transition-state theory on optB88-vdW//r2SCAN+rVV10 (no better than guessing on published processes) run on clean W(110) vs. a-Si3N4, σ(NH2) = 4.3 nm⁻², σ(NH) = 4.3 nm⁻², initial uptake of HfCl4 after the inhibitor (dimethylamino)dimethyl(octyl)silane (100 Pa; a full layer wherever it stays), precursor at 10 Pa (remark: r2SCAN+rVV10 missed its lab check on sticking probabilities; first steps on ideal surfaces, not a film's selectivity; one patch of a glass that a learned potential made; the limits are for a further step that takes 1 s or no time; the slab has a lower form; this approach missed its lab check on selectivity; uptake on Si3N4 may be too high; uptake on W(110) is rough) finished: lower limit of the common logarithm of the W(110)-to-Si3N4 uptake-rate ratio at 350 °C = -7.2, log10(uptake rate on W(110) / uptake rate on Si3N4) at 350 °C, upper limit = -4.4